Simulation summary

Compound; Space group; Case; Method; Result
BaAsF7; #2; La substitutional on Ba (LaBa); r²SCAN with HSE06 band edges; "number of singly occupied orbitals in the +1 charge state 0.00; number of singly occupied orbitals in the 0 charge state 1; number of singly occupied orbitals in the -1 charge state 0.00"
In2Se3; Imm2; O on Se's site, site 4d at 0 0.35 0.21; r²SCAN+rVV10 with HSE06 band edges; "number of singly occupied orbitals in the +1 charge state 1; number of singly occupied orbitals in the 0 charge state 0.00"